1. Ca2Ir4ZnP3 (space group No. 115): HISS D(E) averaged from about 0.4 eV below to about 0.4 eV above EF 0.294 states/eV per atom
2. C15 UIr2, lanthanum at the uranium position (LaU), 1 in 8: LDA D(E) averaged from about 0.4 eV below to about 0.4 eV above EF 1.688 states/eV per atom, spin polarization near EF 24.60 %, maximum spin magnetic moment on a single atom 0.920 μ_B
3. MnCoSb (space group Fm-3m): PBEsol D(E) averaged from about 0.4 eV below to about 0.4 eV above EF 0.455 states/eV per atom, spin polarization near EF 15.97 %, maximum spin magnetic moment on a single atom 3.521 μ_B
4. Ta6NbWC8 (space group No. 71), neutral tantalum vacancy (VTa) (site 3 of 3), 32-atom cell: revTPSS D(E) averaged from about 0.4 eV below to about 0.4 eV above EF 0.321 states/eV per atom
5. Zr8N2O (space group No. 12), neutral nitrogen vacancy (VN), 33-atom cell: PBEsol D(E) averaged from about 0.4 eV below to about 0.4 eV above EF 0.717 states/eV per atom
6. YIr6Ge3Si (space group No. 187): r2SCAN+D3(BJ)+SOC D(E) averaged from about 0.4 eV below to about 0.4 eV above EF 0.344 states/eV per atom
7. Fe2Co4Pd3Pt3 (space group No. 8): PBEsol D(E) averaged from about 0.4 eV below to about 0.4 eV above EF 1.103 states/eV per atom, spin polarization near EF -52.05 %, maximum spin magnetic moment on a single atom 2.830 μ_B, ΔH_mix relative to FeCo2Pd3 (P3m1) and FeCo2Pt3 (P3m1) -8.019 meV atom⁻¹
8. Pd6SnBi2 (space group Cm), Ga substituting for Sn, 1 in 4: r²SCAN D(E) averaged from about 0.4 eV below to about 0.4 eV above EF 0.381 states/eV per atom